Compound, Symmetry, Theory, Result
Na2Li2TiO4, #12, DFT (PBEsol), Voigt–Reuss–Hill shear modulus 50.95 GPa; aggregate Young's modulus Y (VRH) 125.7 GPa; polycrystalline Poisson's ratio ν (Hill average) 0.234; polycrystalline longitudinal sound velocity 7.092 km s⁻¹; polycrystalline shear wave velocity 4.181 km s⁻¹
Ca2TiSnO6, #225, DFT-LDA, maximum zone-centre phonon frequency ω_max of the modelled cell 899.4 cm-1